Simulation summary

DFT (LDA) gives Mg and Hf co-doped wurtzite GaN (16.7% and 16.7% of cation sites, respectively) ((0001) film, ε_xx = ε_yy = +2%, single SQS cell (Ga32Mg8Hf8N48)) (remark: not checked against measurements) a longitudinal sound speed along c at open circuit of 6.21 km/s. DFT (LDA) gives wurtzite AlN with Mg on 8.33% of the cation sites and Ti on 8.33% of the cation sites ((0001) film at -3% biaxial strain, one quasi-random Al40Mg4Ti4N48 cell) (remark: not checked against measurements) a longitudinal sound speed along c at open circuit of 10.76 km/s. DFT (LDA) predicts that wurtzite ZnO with Li on 8.33% of the cation sites and In on 8.33% of the cation sites (stress-free, one quasi-random Zn40Li4In4O48 cell) (remark: not checked against measurements; the gap is narrow, which makes responses unsure) has a longitudinal sound speed along c at open circuit of 5.80 km/s. DFT-PBEsol predicts that Zn and Ti co-doped wurtzite AlN (16.7% and 16.7% of cation sites, respectively) (fully relaxed Al32Zn8Ti8N48 supercell, one special quasi-random structure) has a longitudinal sound speed along c at open circuit of 8.80 km/s.